Calculated properties

compound	symmetry	system	method	result
PtAu3B4	C222	-	r2SCAN	589 nm reflectivity 37.62 %; real refractive index (589 nm) 1.411; extinction coefficient κ (λ = 589 nm) 1.798; real refractive index (193 nm) 1.682; extinction coefficient κ (λ = 193 nm) 1.671
Hf2TeS3Cl4	Cm	-	HSE06+D3(BJ)	589 nm reflectivity 18.55 %; real refractive index (589 nm) 2.513; extinction coefficient κ (λ = 589 nm) 0.000; real refractive index (193 nm) 2.006; extinction coefficient κ (λ = 193 nm) 1.177
HfAl2Ga	F222	-	AM05	589 nm reflectivity 52.92 %; real refractive index (589 nm) 5.260; real refractive index (193 nm) 0.913; extinction coefficient κ (λ = 193 nm) 2.805
B1 lead sulfide	-	Bi$_\text{Pb}$, 1 out of 16	r2SCAN	589 nm reflectivity 43.25 %; real refractive index (589 nm) 4.671; extinction coefficient κ (λ = 589 nm) 0.874; real refractive index (193 nm) 0.870; extinction coefficient κ (λ = 193 nm) 1.588
calcium hydride	Fm$\bar{3}$m, No. 225	-	PBEsol	589 nm reflectivity 14.12 %; real refractive index (589 nm) 2.204; extinction coefficient κ (λ = 589 nm) 0.001; real refractive index (193 nm) 1.901; extinction coefficient κ (λ = 193 nm) 0.894
ScPdSn	P-62m	-	MS2	589 nm reflectivity 51.62 %; real refractive index (589 nm) 3.719; extinction coefficient κ (λ = 589 nm) 2.912; real refractive index (193 nm) 1.321; extinction coefficient κ (λ = 193 nm) 2.169
Y$_{8}$CoAgAu	Cm, No. 8	-	PBEsol	589 nm reflectivity 53.80 %; real refractive index (589 nm) 2.752; extinction coefficient κ (λ = 589 nm) 3.122; real refractive index (193 nm) 1.127; extinction coefficient κ (λ = 193 nm) 1.629
ordered Cd$_{0.25}$Hg$_{0.75}$S	Pm$\bar{3}$m, No. 221	-	PBEsol	589 nm reflectivity 35.63 %; real refractive index (589 nm) 3.880; real refractive index (193 nm) 1.168; extinction coefficient κ (λ = 193 nm) 1.615